## ordered Li₂BeSn₀.₇₅Ge₀.₂₅ (space group P-43m)
r2SCAN meta-GGA results
remark: doubtful: the gap is so narrow that the bands may be inverted
effective mass of electrons: 0.30 m_e

## AcBr₂I (space group Cmcm)
r2SCAN meta-GGA results
effective mass of electrons: 0.62 m_e

## nickel dioxide (space group P6₃mc), two-dimensional crystal, 2 layers
HSE06+D3 results
effective mass of electrons: 0.78 m_e

## I₄LiSc (space group C2/m)
LDA (VWN) results
remark: doubtful
effective mass of electrons: 1.18 m_e

## RbSe₃ (space group P-1)
r2SCAN meta-GGA results
effective mass of electrons: 1.12 m_e

## Mg4BeZnS4Se2 (space group Amm2)
DFT (PBEsol) results
effective mass of electrons: 0.35 m_e

## CaPb2SnTe4 (space group P2/m)
r2SCAN meta-GGA results
remark: doubtful
effective mass of electrons: 0.14 m_e

## S₂Se₂SiSn₂ (space group Cm)
r2SCAN meta-GGA results
effective mass of electrons: 0.44 m_e

## GeI₆Mn₂ (space group P-31m)
DFT-LDA results
remark: not the ground state; doubtful
effective mass of electrons: 1.92 m_e

## C₃GeSiSn (space group P1)
r2SCAN meta-GGA results
remark: doubtful: the gap is so narrow that the bands may be inverted
effective mass of electrons: 0.30 m_e

## Al₂LaLuO₆ (space group P4/mmm)
HISS results
effective mass of electrons: 0.45 m_e

## Ag2HgSiS4 (space group I-42m)
HLE17 results
effective mass of electrons: 0.25 m_e

## ordered MgGeP₀.₅SbAs₀.₅ (space group C2)
DFT (PBEsol) results
effective mass of electrons: 0.06 m_e

## Ca2ZrO4 (space group Pbam)
SCAN+rVV10 results
effective mass of electrons: 0.91 m_e

## CsF₆MgMnRb (space group Pmmm)
r2SCAN meta-GGA results
remark: doubtful
effective mass of electrons: 3.49 m_e

## Cl₃IMoO (space group P1)
DFT-LDA results
effective mass of electrons: 0.97 m_e

## ClFeO₄W (space group P4/nmm), two-dimensional crystal, 2 layers
r2SCAN+rVV10 results
remark: not the ground state
effective mass of electrons: 1.28 m_e

## InGaAl4N2P4 (space group Cm)
PBEsol+D3(BJ) results
effective mass of electrons: 0.18 m_e

## CuBSSe (space group I212121)
r2SCAN+D3(BJ) results
effective mass of electrons: 0.42 m_e

## N₂Se₂Sr₅ (space group C2/m)
r2SCAN-L results
effective mass of electrons: 0.28 m_e

## Ga6Te4SeS (space group Cm)
rVV10 results
effective mass of electrons: 0.18 m_e

## Mg3ZnMo4O16 (space group C2)
r2SCAN meta-GGA results
effective mass of electrons: 1.64 m_e

## Br₄CaTl₂ (space group C2/m)
r2SCAN+SOC results
effective mass of electrons: 0.63 m_e

## PtSe₆Sn₂ (space group R-3), two-dimensional crystal, 2 layers
rev-vdW-DF2 results
remark: doubtful: two programs disagree under rev-vdW-DF2
effective mass of electrons: 1.03 m_e